## Ba2Sr2PBr5 in Immm
GGA-PBEsol results
formation energy: -2.1 eV per atom

## Pt5Yb in P6/mmm
GGA-PBEsol results
remark: doubtful: two programs disagree under PBEsol
formation energy: -0.6 eV per atom

## Rh3Ta in R-3m
HSE06 hybrid DFT results
remark: doubtful: it includes the strain energy of another functional's geometry
formation energy: -0.8 eV per atom

## TaZrC2 in P4/nmm
MACE-MPA-0 (machine-learned potential) results
formation energy: -0.8 eV per atom